DFT results

Formula; Symmetry; Case; Functional; Remark; Result; lab value
PdTl2F6; P-3m1; In substituting for Tl, 1 in 6; r2SCAN meta-GGA; -; substitution energy E_sub 0.4 eV; -
Pt5AuZn2; Pbam; neutral Zn-on-Pt antisite (site 3 of 3), 32-atom cell; r2SCAN meta-GGA; -; "average outward displacement of the defect's nearest neighbors -0.015 Å; displacement d_max of the most displaced host atom 0.092 Å"; -
tetragonal HfZrAuAg(110) slab; No. 99; t_film = 9.8 Å; SCAN+rVV10; -; calculated energy gap 0.0 eV; -
BaTaRhO6; P312; (11-20) surface, 7.9 Å film; HSE06 hybrid DFT; -; conduction band minimum below the vacuum level 5.4 eV; -
β1-Ni₃Si; -; -; r²SCAN-L; -; DOS within ~0.4 eV of EF 0.642 states/eV per atom; -
cubic BaB₆(311) slab; No. 221; t_film = 5.1 Å; HSE12s; -; VBM depth below vacuum 3.1 eV; -
Sc2PAs; R-3m; Se substituting for P, 1 in 13; DFT-LDA; -; DOS within ~0.4 eV of EF 0.163 states/eV per atom; -
Pt7Cu; Fm-3m; Pb substituting for Cu, 1 in 4; OFR2; -; DOS within ~0.4 eV of EF 1.132 states/eV per atom; -
Mg2LaZn4; I4/mmm; (100) surface, 6.9 Å film; r²SCAN+SOC; doubtful; DOS within ~0.2 eV of EF 0.764 states/eV per atom; -
orthorhombic AlSiP₃(100) slab; No. 62; t_film = 8.8 Å; MS0; doubtful: the cells may differ in a second way, such as a distortion that only some of them made, so their differences needn't come from the stated change; conduction band minimum below the vacuum level 4.1 eV; -
tetragonal SnS(001) slab; No. 129; t_film = 11.5 Å; r2SCAN meta-GGA; -; VBM depth below vacuum 4.7 eV; SnS (Pnma): ionisation energy = 4.71 eV (single crystal, 300 K, XPS)
monoclinic CrRhPtPd; No. 6; neutral Pd monovacancy, simulation box of 32 atoms; HSE06 hybrid DFT; -; "DOS within ~0.4 eV of EF 0.545 states/eV per atom; spin polarisation of the electronic states near the Fermi level 1.97 %; total spin magnetic moment of the cell 0.111 μB; largest local magnetic moment (spin contribution) 3.254 μB"; -
orthorhombic LaRuIrAsP; No. 20; -; GGA-PBEsol; -; ΔHf -0.9 eV/atom; -
trigonal W₂V₂S₇Se; No. 156; Cl substitutional on S (site 6 of 7), 1 in every 21 substituted; rVV10; -; substitution energy E_sub -0.5 eV; -
orthorhombic TaS₂; No. 63; -; MS-PBEl; -; DOS within ~0.4 eV of EF 0.616 states/eV per atom; -
rhombohedral TiPd₄Al₃(112̄0) slab; No. 166; t_film = 8.7 Å; HSE12; -; calculated energy gap 0.0 eV; -
monoclinic La₂CrO₆(001) slab; No. 15; t_film = 8.0 Å; SevenNet-l3i5 (machine-learned potential); -; surface formation energy 0.5 J/m2; -
hexagonal Mg₃Y₃Zn₂Al; No. 189; -; PET-OMat-S (machine-learned potential); doubtful: it relaxed to a cell whose proportions differ from the given one's by over 8%; "stiffness matrix element C44 46.35 GPa; Poisson's ratio (Hill) 0.303; longitudinal acoustic velocity (polycrystalline average) 4.700 km/s; transverse sound velocity vt of the polycrystalline aggregate 2.497 km/s; θD from elastic constants 291.6 K"; -
trigonal BaSbAs(112̄0) slab; No. 156; t_film = 14.4 Å; rev-vdW-DF2; -; DOS within ~0.2 eV of EF 0.418 states/eV per atom; -
orthorhombic PbCd₃SeTe₃; No. 25; neutral Se-on-Te antisite (next to 3 Cd and 1 Pb), simulation box of 32 atoms; HSE06 hybrid DFT; -; "calculated maximum gap around the Fermi energy 1.773 eV; calculated energy of the lowest unoccupied state relative to the highest occupied state 1.773 eV"; -
Ca5Pb3; P63/mcm; (10-11) surface, 10.4 Å film; GGA-PBEsol; -; DOS within ~0.2 eV of EF 0.438 states/eV per atom; -
monoclinic K₂PdSe₂; No. 12; I substitutional on Se, 1 in every 14 substituted; r2SCAN meta-GGA; -; "unit-cell edge length a 8.387 Å; b 9.715 Å; lattice parameter c 3.801 Å; ⟨d⟩ from the doped site to its 2 NNs 2.718 Å; volume change per atom 1.806 %"; -
ScCu2Al; Fm-3m; neutral Al-on-Cu antisite, 32-atom cell, from the pure elements; WC; doubtful: it includes the strain energy of another functional's geometry; formation energy 0.2 eV; -
cubic CaLaInGa; No. 216; -; r2SCAN meta-GGA; -; "unit-cell edge length a 7.640 Å; density 5.415 g/cm³; mean nearest-neighbour distance 3.308 Å; closest atom–atom distance 3.308 Å"; -
monoclinic LaNbO₄(010) slab; No. 13; t_film = 5.7 Å; GGA-PBEsol; -; surface formation energy 1.1 J/m2; -
monoclinic Sr₃Mg₂As₄; No. 12; -; PET-OMat-S (machine-learned potential); -; ΔHf -1.0 eV/atom; -
La3Ni2Si3; Cmcm; -; MACE-MPA-0 (machine-learned potential); -; bulk modulus 62 GPa; -
Ti6V6MnCu2; Fmmm; -; r2SCAN meta-GGA; -; mean Cu–neighbor distance (8 nearest neighbors) 2.651 Å; -
rhombohedral ordered In₀.₇₅Ga₀.₂₅As; No. 160; neutral F interstitial, 48-atom simulation cell, with respect to the elemental phases; HSE06 hybrid DFT; doubtful: it includes the strain energy of another functional's geometry; formation energy -1.9 eV; -
rhombohedral SiSbSe₃; No. 148; freestanding sheet, 1L; HSE06+D3; -; energy of cleavage 0.2 J/m2; -
Sr2IrBiO6; P-1; -; HSEsol; "not the ground state; doubtful"; net magnetic moment μ 0.2 μ_B/atom; -
trigonal AuCu₂Sn₃; No. 164; -; r2SCAN meta-GGA; -; ΔHf -0.1 eV/atom; -